DFT results

According to r²SCAN, a S-on-O substitution complexed with a P-on-Si substitution (S_O–P_Si) in alpha-quartz silicon dioxide (charge +1, atom: O with 1 P at 1.53 Å and 1 Si at 1.69 Å, 1.5 Å from the defect) has a ground-state Bader charge of O of -1.57 e and a shift in the QTAIM atomic charge of O from its value in the defect-free crystal of 0.05 e.
According to r2SCAN on r2SCAN+rVV10 geometries, a surface O atom (bonded to H and 2 Al, and to Ru of the adsorbate; donating 2 H bonds to O; 0.1 Å above the adsorbate-free surface's top heavy atom) beside the adsorbed product of the step Ru(chd)(CO)3 → Ru(chd)(CO)2* + CO (chd = 1,3-cyclohexadiene) on hydroxylated α-Al2O3(0001) (15.3 bridging OH/nm²) (at a coverage of 0.73/nm²) (remark: the product may have lower forms) has a ground-state Bader charge of O of -1.45 e and a final-state Bader charge of O, including the core-hole charge of -0.92 e.
According to r²SCAN, a Li interstitial defect (Li_i) in monoclinic hafnium dioxide [P21/c] (defect charge of +1) has a Bader charge on a single O atom at 3.2 Å from the defect centre of -1.35 e, a Bader charge on a single Hf atom at 3.3 Å from the defect centre of 2.65 e, a Bader charge on a single O atom at 3.4 Å from the defect centre of -1.29 e, a Bader charge on a single O atom at 3.9 Å from the defect centre, the lower of 2 distinct values there of -1.35 e, a net Bader charge of one oxygen atom located 3.9 Å from the center of the defect, for the higher-valued of 2 kinds of site there of -1.29 e and a Bader charge on a single O atom at 4.3 Å from the defect centre of -1.35 e.